DFT results

compound; symmetry; system; experiment; functional; remark; result
Cd2Zn2S3Se; P3m1; P substituting for S (next to 3 Cd and 1 Zn), 16.7% P; -; PBEsol; -; "cell length a 3.965 Å; unit cell dimension c 13.35 Å; ⟨dNN⟩ (dopant site, 4-fold coordination) 2.476 Å; per-atom volume change ΔV/V0 -0.275 %"
BaSrNb2O6; Fm-3m; -; -; PBEsol; -; cell length a 8.102 Å
TaFeP; Pnma; -; -; PBEsol; -; "cell length a 6.072 Å; cell parameter along the b axis 3.567 Å; unit cell dimension c 6.887 Å; calculated density 11.92 g/cm3; mean nearest-neighbor separation 2.345 Å; shortest interatomic distance d_min 2.239 Å"
C; Fd-3m; (111) surface, 4.1 Å film, hydrogen-capped; -; r2SCAN; doubtful: it includes the strain energy of another functional's geometry; excess energy per unit surface area vs. the bulk and free H2 molecules -0.935 J m⁻²
InGaN2; P3m1; neutral Ga vacancy (V_Ga) (site 2 of 2), 32-atom cell; -; PBE; -; "net μ_spin per cell 2.989 μ_B; max. atomic spin moment ms 0.457 μ_B"
ZnPS3; C2/m; two-dimensional (2D) nanosheet, 2 layers; -; rev-vdW-DF2; -; directionally averaged hole effective mass (harmonic mean) 0.486 m0
HfSn2Te4SSe; -; two-dimensional (2D) nanosheet; -; r2SCAN; doubtful: it includes the strain energy of another functional's geometry; mixing energy relative to isostructural HfSn2S5Se and HfSn2Te5Se sheets 35.73 meV/atom
ZrO2; P4_2/nmc; -; -; r2SCAN; -; conduction-band effective mass 0.81 m0
PtAgCu2; Pmm2; (110) surface, 4.4 Å film; -; WC; -; calculated VBM–CBM gap 0.00 eV
PbBr2; Pnma; -; -; LDA; -; mean atomic volume 33.3 Å3/atom
diamond cubic Si; Fd-3m; (111) surface, 9.4 Å film, hydrogen-capped; bulk Si (adamantine, Fd-3m): band gap = 1.12 eV (300 K); LDA; -; calculated VBM–CBM gap 1.01 eV
TaC; -; (001)-oriented film, about 11 Å thick; -; BLYP; -; work function 3.34 eV
MnP-type NiSi (001) surface; Pnma; 14.1 Å film; NiSi (Pnma): work function = 4.82 eV; PBE; -; work function 4.51 eV
Al2In2GaP3As2; Pm; -; -; MS2; doubtful: it includes the strain energy of another functional's geometry; formation energy referenced to the R3m phases of In4GaP3As2 and Al4GaP3As2 5.636 meV/atom
AlGaCl6; C2; two-dimensional (2D) nanosheet, 1 layer; -; PBE+D4; doubtful; directionally averaged hole effective mass (harmonic mean) 2.117 m0
PdTa2S2Se4; C2/m; -; -; vdW-DF-C09; -; N(E) within ~0.2 eV of EF 0.189 states/eV per atom
Ga3AsN2; Cmc2_1; neutral Ga interstitial (Ga_i), 36-atom cell, from the pure elements; -; r2SCAN+D3(BJ); -; formation enthalpy 5.78 eV
W2Re; Fmmm; (001) surface, 19.9 Å film; -; PBE; -; work function 4.93 eV
CuHfTiSb3; Pmm2; neutral Cu interstitial (Cu_i), 24-atom cell; -; PBEsol; -; largest displacement magnitude among host-lattice atoms 0.261 Å
HfZrCN; P2_1/m; -; -; SevenNet-0 (machine-learned potential); -; mean atomic volume 12.5 Å3/atom
W2MoGe2Si4 (010) surface; Imm2; 9.8 Å film; -; r2SCAN; -; N(E) within ~0.2 eV of EF 0.544 states/eV per atom
α-ZrSi (001) surface; Pnma; 10.6 Å film; -; r2SCAN; -; N(E) within ~0.2 eV of EF 0.634 states/eV per atom
ZnInAlO4 (11-20) surface; R3m; 6.6 Å film; -; r2SCAN; -; E_surf 1.27 J m⁻²
NbSnS4; P2/m; sheet, 1 layer; -; optB88-vdW; -; ΔEf -0.69 eV atom⁻¹